Relaxed structures from a DFT study of these cases:
- the Σ3 (111)[1-10] symmetric tilt grain boundary in fluorite CoSi2; pulled along its normal at 0 K with the lateral lattice held, 30-site bicrystal 3.8 Å across at its narrowest with boundaries 15 Å apart
- a perfect crystal of fluorite CoSi2; pulled normal to (111) at 0 K with the lateral lattice held and no shear, in its smallest cell

They can include metastable forms, forms that only their symmetry keeps from distorting, and reference structures, such as a clean host or a free molecule. Many lattices were held, and may come from another functional. Learned potentials proposed many of the starting structures, and made any amorphous part.

A periodic cell (1 Co and 2 Si atoms), relaxed in PBEsol with the lattice held, which leaves a tensile stress of 27.9 GPa along z:
3
Lattice="-1.8786 -1.0846 3.988 1.8786 -1.0846 3.988 0 2.1692 3.988" pbc="T T T"
Co 0 0 0
Si 0 0 3.032
Si 0 0 8.932

A periodic cell (1 Co and 2 Si atoms), relaxed in PBEsol with the lattice held, which leaves a tensile stress of 33.9 GPa along z:
3
Lattice="-1.8786 -1.0846 3.85 1.8786 -1.0846 3.85 0 2.1692 3.85" pbc="T T T"
Co 0 0 0
Si 0 0 2.754
Si 0 0 8.796

A periodic cell (1 Co and 2 Si atoms), relaxed in PBEsol with the lattice held, which leaves a tensile stress of 33.8 GPa along z:
3
Lattice="-1.8786 -1.0846 3.873 1.8786 -1.0846 3.873 0 2.1692 3.873" pbc="T T T"
Co 0 0 0
Si 0 0 2.787
Si 0 0 8.832

A periodic cell (1 Co and 2 Si atoms), relaxed in RPBE with the lattice held, which leaves a tensile stress of 0.3 GPa along z:
3
Lattice="-1.9039 -1.0992 3.1091 1.9039 -1.0992 3.1091 0 2.1985 3.1091" pbc="T T T"
Co 0 0 0
Si 0 0 2.334
Si 0 0 6.994

A periodic cell (1 Co and 2 Si atoms), relaxed in RPBE with the lattice held, which leaves a tensile stress of 7.8 GPa along z:
3
Lattice="-1.9039 -1.0992 3.2024 1.9039 -1.0992 3.2024 0 2.1985 3.2024" pbc="T T T"
Co 0 0 0
Si 0 0 2.373
Si 0 0 7.234

A periodic cell (1 Co and 2 Si atoms), relaxed in RPBE with the lattice held, which leaves a tensile stress of 13.1 GPa along z:
3
Lattice="-1.9039 -1.0992 3.2957 1.9039 -1.0992 3.2957 0 2.1985 3.2957" pbc="T T T"
Co 0 0 0
Si 0 0 2.409
Si 0 0 7.478

A periodic cell (1 Co and 2 Si atoms), relaxed in RPBE with the lattice held, which leaves a tensile stress of 15.6 GPa along z:
3
Lattice="-1.9039 -1.0992 3.389 1.9039 -1.0992 3.389 0 2.1985 3.389" pbc="T T T"
Co 0 0 0
Si 0 0 2.436
Si 0 0 7.731

A periodic cell (1 Co and 2 Si atoms), relaxed in RPBE with the lattice held, which leaves a tensile stress of 17.9 GPa along z:
3
Lattice="-1.9039 -1.0992 3.4822 1.9039 -1.0992 3.4822 0 2.1985 3.4822" pbc="T T T"
Co 0 0 0
Si 0 0 2.466
Si 0 0 7.981

A periodic cell (1 Co and 2 Si atoms), relaxed in RPBE with the lattice held, which leaves a tensile stress of 21.2 GPa along z:
3
Lattice="-1.9039 -1.0992 3.5755 1.9039 -1.0992 3.5755 0 2.1985 3.5755" pbc="T T T"
Co 0 0 0
Si 0 0 2.508
Si 0 0 8.218

A periodic cell (1 Co and 2 Si atoms), relaxed in RPBE with the lattice held, which leaves a tensile stress of 24.7 GPa along z:
3
Lattice="-1.9039 -1.0992 3.6688 1.9039 -1.0992 3.6688 0 2.1985 3.6688" pbc="T T T"
Co 0 0 0
Si 0 0 2.56
Si 0 0 8.446

A periodic cell (1 Co and 2 Si atoms), relaxed in RPBE with the lattice held, which leaves a tensile stress of 27.5 GPa along z:
3
Lattice="-1.9039 -1.0992 3.7621 1.9039 -1.0992 3.7621 0 2.1985 3.7621" pbc="T T T"
Co 0 0 0
Si 0 0 2.615
Si 0 0 8.671

A periodic cell (1 Co and 2 Si atoms), relaxed in RPBE with the lattice held, which leaves a tensile stress of 29.6 GPa along z:
3
Lattice="-1.9039 -1.0992 3.8553 1.9039 -1.0992 3.8553 0 2.1985 3.8553" pbc="T T T"
Co 0 0 0
Si 0 0 2.679
Si 0 0 8.887

A periodic cell (1 Co and 2 Si atoms), relaxed in RPBE with the lattice held, which leaves a tensile stress of 31.1 GPa along z:
3
Lattice="-1.9039 -1.0992 3.9486 1.9039 -1.0992 3.9486 0 2.1985 3.9486" pbc="T T T"
Co 0 0 0
Si 0 0 2.744
Si 0 0 9.102

A periodic cell (1 Co and 2 Si atoms), relaxed in RPBE with the lattice held, which leaves a tensile stress of 31.6 GPa along z:
3
Lattice="-1.9039 -1.0992 3.9952 1.9039 -1.0992 3.9952 0 2.1985 3.9952" pbc="T T T"
Co 0 0 0
Si 0 0 2.786
Si 0 0 9.2

A periodic cell (1 Co and 2 Si atoms), relaxed in RPBE with the lattice held, which leaves a tensile stress of 31.7 GPa along z:
3
Lattice="-1.9039 -1.0992 4.0186 1.9039 -1.0992 4.0186 0 2.1985 4.0186" pbc="T T T"
Co 0 0 0
Si 0 0 2.812
Si 0 0 9.244
